Computed values

Within LDA, Ru3Ge in C2/m is found to have an energy of formation of -0.03 eV per atom.

CaRe9Ru50 in P-62m was studied in r2SCAN, where its volume equals 13.8 Å³ per atom.

CoScS in F-43m was studied in r2SCAN, where its energy of formation equals -0.85 eV per atom.

Pb3ZrTi2O9 in Pmm2 was studied in r2SCAN, where its volume equals 13.6 Å³ per atom.

Within LDA, MgIn8 in I4/mmm is found to have a net moment of 0.00 μB per atom.

Within r2SCAN, a (001) slab of chalcopyrite BeGeP2 is found to have a surface energy of 1.25 J/m².

PtSnOsTe2S in P21 was studied in r2SCAN, where its volume equals 21.1 Å³ per atom.

Within r2SCAN+rVV10, Rb2Zr3Pd9P7 in P-6 is found to have a volume of 16.9 Å³ per atom.

TiGe6NbMoF24 in P-1 was studied in r2SCAN+U+rVV10 (remark: the magnetic order is undecided), where its largest atomic moment equals 1.75 μB, its magnetisation equals 0.07 T and its lead of parallel spins over the best other order equals 0.0 meV per magnetic atom.

KSbS3 in P21 was studied in r2SCAN, where its shear modulus equals 9 GPa and its Young's modulus equals 22 GPa.

LSAO in C2/m was studied in HSE06, where its computed band gap equals 4.73 eV.

A (001) slab of CaSc2O in P4/nmm was studied in r2SCAN, where its surface energy equals 0.58 J/m².

BiZn2O2(PO4) in Pnma was studied in r2SCAN, where its shear modulus equals 42 GPa and its Young's modulus equals 113 GPa.

Within r2SCAN, Co3Al5O12 in R3 is found to have a shear modulus of 165 GPa and a Young's modulus of 408 GPa.

Within r2SCAN, a (211) slab of TiW2Au in P42/mmc is found to have a work function of 4.35 eV.

K2Na2Nd4Nb2O13 in C2/c was studied in HSE06 (remark: 4f levels left out), where its computed least direct gap equals 5.49 eV.

Within r2SCAN, the (001) surface of BaTh2S4 in Cmcm is found to have a work function of 3.01 eV.

Within r2SCAN, RbKTa2Te2O12 in Imm2 is found to have a density of 5.72 g/cm³, an energy above competing phases of 0 meV/atom and a cohesive energy of 5.25 eV/atom.

Within r2SCAN+U, Cu2Ti5O11 in P-1 is found to have a volume of 12.9 Å³ per atom.

Ti9O2N4 in P-3c1 was studied in r2SCAN, where its volume equals 11.1 Å³ per atom.

Within r2SCAN+rVV10, YInS2 in P63/mmc is found to have an energy of formation of -1.63 eV per atom.

Within r2SCAN+rVV10, RbK3Lu3HfO7N in Pmc21 is found to have a volume of 15.1 Å³ per atom.

Within r2SCAN, CaCu2O4 in P4/mnc is found to have a shear modulus of 23 GPa and a Young's modulus of 63 GPa.

ReN2H in Pmn21 was studied in r2SCAN+rVV10, where its shear modulus equals 67 GPa and its Young's modulus equals 178 GPa.

Within r2SCAN, Li2Y14IrO14I18Cl in P-1 is found to have a density of 5.10 g/cm³, an energy above competing phases of 56 meV/atom and a cohesive energy of 5.26 eV/atom.

A (100) slab of Zr2IrAu2In in Amm2 was studied in LDA, where its surface energy equals 1.05 J/m².

Within r2SCAN, La3InN2 in P63/mmc is found to have a shear modulus of 30 GPa and a Young's modulus of 80 GPa.

Within r2SCAN+rVV10, Mg3Al2As4 in P-3m1 is found to have a volume of 22.3 Å³ per atom.

Within r2SCAN, Pt2GaGe3 in Pn-3m is found to have a bulk modulus of 128 GPa.

9R-BaRuO3 in R-3m was studied in r2SCAN, for its lowest face, where its surface energy equals 0.84 J/m² and its work function equals 2.75 eV.

LiTiV2F15 in P21 was studied in r2SCAN+U+rVV10, where its exfoliation energy equals 17.8 meV/Å².

La2Y3Si3C in P63/mcm was studied in r2SCAN, where its net moment equals 0.00 μB per atom.